Simulation summary

Compound & Symmetry & System & Method & Remark & Result \\
\hline
Zr₆PtSi₂ & P-62m & - & rev-vdW-DF2 & - & volume 20.0 Å³/atom \\
BaYSe2F & P4/mmm & - & r²SCAN & - & lowest optical phonon at the zone centre (negative if imaginary) 47.16 cm⁻¹; mean electronic relative permittivity 5.027; long-wavelength refractive index (mean over directions) 2.242; birefringence (extraordinary less ordinary index) -0.317 \\
Si2ZrTiO8 & Cmm2 & - & DSH & - & calculated smallest direct gap 4.736 eV \\
Ba₂BiSbO₆ & R-3 & - & PBEsol & - & lowest optical phonon at the zone centre (negative if imaginary) 18.94 cm⁻¹ \\
RaTe₃ & P-42₁m & - & PBEsol & - & volume 34.6 Å³/atom \\
Ca₂ZnTe₃ & P-3m1 & - & r²SCAN & without LO-TO splitting & top optical phonon 229 cm-1 \\
NaLa₂TaS₄O₂ & P1 & - & PBEsol & doubtful: the cell and its end members may not have kept one structure & energy of mixing from NaLa2TaO6 and NaLa2TaS6 in the R3 structure -62.72 meV/atom \\
AuGePSe & R3m & - & PET-OMat-S (machine-learned potential) & - & elastic constant C44 13.98 GPa; Poisson's ratio (Hill average) 0.390; longitudinal speed of sound in a polycrystal 3.436 km/s; transverse speed of sound in a polycrystal 1.459 km/s; elastic Debye temperature 170.8 K \\
VCo₃Al₂ & P4/mmm & -2.4% [001] uniaxial strain & PBEsol & - & lowest optical phonon at the zone centre (negative if imaginary) 154.2 cm⁻¹ \\
barium zincate (BaZnO₂) & Cmcm & (010) plane strained biaxially by +1% & PET-OMAD-S+D3(BJ) (machine-learned potential) & - & energy relative to the unstrained cell 1.585 meV/atom; mean in-plane stress, positive in tension 1.505 GPa \\
anti-ReO3-type sodium nitride & - & - & MACE-MPA-0 (machine-learned potential) & - & lowest optical phonon at the zone centre (negative if imaginary) 100.7 cm⁻¹ \\
Al₃P₂N & I-4m2 & - & PET-OMat-S (machine-learned potential) & - & lowest optical phonon at the zone centre (negative if imaginary) 127.4 cm⁻¹ \\
MgCdZn₂Te₂S₂ & Cm & - & PBEsol & - & volume 25.6 Å³/atom \\
Te2Se & R3m & at 0.5 GPa & r2SCAN+D3(BJ) & - & lowest optical phonon at the zone centre (negative if imaginary) 81.52 cm⁻¹; mean lattice thermal conductivity at 300 K 2.282 W/(m K); lattice thermal conductivity across the c axis at 300 K 2.890 W/(m K); lattice thermal conductivity along the c axis at 300 K 1.064 W/(m K); mean lattice thermal conductivity at 300 K with a single isotope of each element 2.294 W/(m K) \\
CsCu₄P₃ & R-3m & - & LDA & - & volume 17.5 Å³/atom \\
CdZn₃O₄ & R-3m & - & r²SCAN & - & energy of formation -1.45 eV/atom \\
Pd6FeCoAg4 & I4/mmm & - & HSE06 & not the ground state & density of states within about 0.4 eV of the Fermi level 0.328 states/eV per atom; spin polarisation near the Fermi level -29.39 %; largest spin moment on one atom 3.786 μB; energy of mixing from Pd3FeAg2 and Pd3CoAg2 in the P4/mmm structure -34.23 meV/atom \\
Hf3Pd3Cu2AuIn3 & Imm2 & - & PBEsol & - & density of states within about 0.4 eV of the Fermi level 0.407 states/eV per atom; highest zone-centre vibration of the computed cell 174.5 cm⁻¹; energy of mixing from HfPdCuIn and HfPdAuIn in the F-43m structure 5.722 meV/atom \\
Sn2Hg2SeTe3 & R3m & - & r2SCAN+rVV10+SOC & - & density of states within about 0.2 eV of the Fermi level 0.371 states/eV per atom \\
Se₃S & P1 & - & HSE06+D3 & - & calculated band gap 2.32 eV \\
Li₂PbSe₃ & Imm2 & - & LAK & doubtful & hole mass (harmonic mean over directions) 0.775 m_e \\
Hf₂TiPt₉ & P-3m1 & (0001) plane strained biaxially by -1.5% & r2SCAN+rVV10 & - & calculated band gap 0.00 eV \\
Mg₅ZnS₂Te₄ & P3m1 & (0001) plane strained biaxially by +1.2% & HSE06 & - & lattice constant a 4.387 Å; lattice constant c 21.25 Å; density 3.571 g/cm³; mean distance to the nearest neighbour 2.600 Å; shortest distance from S to its first shell of neighbours 2.348 Å; longest distance from S to its first shell of neighbours 2.605 Å \\
CsRb3H4Se4 & P1 & - & DD-RSH-CAM & - & calculated band gap 5.21 eV \\